formula & system & method & remark & Bader charge on Hf in the ground state [e] & Bader charge of Hf with the core hole (hole charge included) [e] \\
\hline
amorphous HfO2 with 6.7 F per nm² & surface Hf atom (bonded to 3 O and 3 F, and to O of the adsorbate; 2.7 Å below the adsorbate-free surface's top heavy atom) beside intact adsorbed CO2, coverage 0.84 per nm² & r2SCAN on r2SCAN+rVV10 geometries & one small patch, and a learned potential made the glass; the surface is metastable, as it has a lower form; a bond of the surface opens & 2.69 & 2.87 \\